Calculated properties

| crystal | method | remark | thermochemical threshold energy at 0 K [eV] |
|---|---|---|---|
| dipolar dissociation (DD) channel e⁻ + CHI2 → I⁻ + [CHI]⁺ + e⁻ (gas phase) | CCSD(T)//ωB97X-D3(BJ) | not checked against measurements | 8.00 |